With ωB97X-D3(BJ), we obtain for RhCl(CO)₂ + N₂O → RhOCl(CO)₂ + N₂ (O transfer, gas phase) a new Rh–O bond length in the first product of 1.78 Å, a Rh–O Mayer bond order in the first product (new bond) of 1.43 and a Hirshfeld stockholder charge on the first product's rhodium atom of 0.32 e.
Calculations on the product complex of the gas-phase ligand exchange Rh(C2H4)2(acac) + BH3 → RhH(C2H4)2 + BH2OC(CH3)(CHC(CH3)(O)) (singlet; acac: acetylacetonate) with ωB97X-D3(BJ) yield a scissile Rh–O bond distance of 3.46 Å, a Rh-O Mayer bond order (bond broken by the reaction) of 0.00, a scissile B–H bond distance of 2.77 Å, a B-H Mayer bond order (bond broken by the reaction) of 0.00, a Rh-H internuclear distance for the bond formed in going from reactants to products of 1.49 Å and a Rh-H MBO (bond formed on reaction) of 0.95.
With PBE0-D3(BJ), we obtain for gaseous Rh(thd)3 (thd: 2,2,6,6-tetramethyl-3,5-heptanedionato) a d(Rh-O), centre to ligand of 1.983 Å, an intrinsic atomic orbital (IAO) charge of the central Rh atom of 1.23 e and a Bader partial charge on the Rh centre of 1.53 e.
With ωB97X-D3(BJ), we obtain for the transition state of the gas-phase ligand exchange Rh(acac)(cod) + BH3 → RhH(cod) + BH2OC(CH3)(CHC(CH3)(O)) (singlet path, step 2 of 2; acac: acetylacetonate, cod: 1,5-cyclooctadiene) a scissile Rh–O bond distance of 2.42 Å, a Rh-O Mayer bond order (bond broken by the reaction) of 0.12, a scissile B–H bond distance of 1.36 Å, a B-H Mayer bond order (bond broken by the reaction) of 0.65, a Rh-H internuclear distance for the bond formed in going from reactants to products of 1.71 Å and a Rh-H MBO (bond formed on reaction) of 0.32.
Calculations on gaseous Rh(acac)(C4H6) (name: (acetylacetonato)(butadiene)rhodium) with ωB97X-D3(BJ) yield a Rh(center)–O(ligand) distance of 2.044 Å, a shortest distance from the central rhodium atom to a ligand carbon atom of 2.068 Å, a maximum centre-to-ligand Rh–C distance of 2.110 Å, a C4H6-Rh-O angle of 135 degrees and a ∠O–Rh–O of 90 deg.
With ωB97X-D3(BJ), we obtain for the gas-phase silylation Rh(acac)3 + SiH4 → Rh(SiH3)(acac)2 + Hacac (Hacac: acetylacetone (enol), acac: acetylacetonate) a bond length r(Rh–O) (reactant 1, reacting bond) of 2.00 Å, a Mayer bond order of the reacting Rh-O bond in the first reactant of 1.11, a Hirshfeld stockholder charge of the first reactant's rhodium atom of 0.56 e, a length of the reacting H–Si bond in the second reactant of 1.48 Å and a Mayer bond order (MBO) of the reactive H–Si bond in the second reactant of 0.96.
Calculations on the gas-phase protolysis Rh(cod)Cp + CH3OH → Rh(CH3O)(cod) + CpH (cod: 1,5-cyclooctadiene) with ωB97X-D3(BJ) yield a new Rh–O bond length in the first product of 1.97 Å, a Rh–O Mayer bond order in the first product (new bond) of 0.61, a Hirshfeld stockholder charge on the first product's rhodium atom of 0.34 e, a H–C internuclear separation for the new bond in the second-listed product of 1.11 Å and a Mayer bond order of the second product's new hydrogen–carbon bond of 0.92.
Calculations on gaseous Rh(acac) (name: (acetylacetonato)rhodium) with ωB97X-D3(BJ) (remark: a ground state's spin is unsure) yield a Rh(center)–O(ligand) distance of 1.991 Å and a ∠O–Rh–O of 98 deg.
With ωB97X-D3(BJ), we obtain for the gas-phase protolysis Rh(CH2CHCH2)(CO)2 + CH3OH → Rh(CH3O)(CO)2 + CH3CHCH2 a new Rh–O bond length in the first product of 1.88 Å, a Rh–O Mayer bond order in the first product (new bond) of 0.69, a Hirshfeld stockholder charge on the first product's rhodium atom of 0.31 e, a H–C internuclear separation for the new bond in the second-listed product of 1.10 Å and a Mayer bond order of the second product's new hydrogen–carbon bond of 0.96.
With PBE0-D3(BJ), we obtain for gaseous Rh(hfac)(CO)2 (hfac: hexafluoroacetylacetonato) a d(Rh-O), centre to ligand of 2.036 Å, a d(Rh-C), centre to ligand of 1.841 Å, an intrinsic atomic orbital (IAO) charge of the central Rh atom of 0.50 e and a Bader partial charge on the Rh centre of 0.74 e.